Simulation summary

| Compound | Symmetry | Theory | Remark | Mixing energy relative to HfTe and HfSe in the P4/nmm structure [meV atom⁻¹] |
|---|---|---|---|---|
| Hf4TeSe3 | I4mm | rev-vdW-DF2 | doubtful: it includes the strain energy of another functional's geometry | 6.880 |